Computed values

We ran r2SCAN+rVV10 on one Sc atom on suspended single-layer 1H-WS2 with a pair of neighbouring V_S in the upper face (landing site when arriving from above) (remark: this method missed its lab check) and found that its height above the mid-plane of the sheet is 2.14 angstrom.
When lone scandium adatom on suspended monolayer 1H-MoSe2 with one oxygen dopant replacing an Se atom of the upper face (landing site when arriving from above) is calculated with r2SCAN+rVV10 (remark: this method missed its lab check), the height above the mid-plane of the sheet is 2.39 angstrom.
We ran r2SCAN+rVV10 on lone vanadium adatom on suspended monolayer 1H-WS2 with one oxygen dopant replacing an S atom of the upper face (adsorption geometry, approach from the underside) (remark: this method missed its lab check) and found that its height above the mid-plane of the sheet is -2.89 angstrom.
When one V atom on a substrate-free 1H-MoTe2 single layer with an isolated Te vacancy in the upper atomic plane of Te (adsorption geometry, approach from the underside) is calculated with r2SCAN+rVV10 (remark: this method missed its lab check), the height above the mid-plane of the sheet is -3.25 angstrom.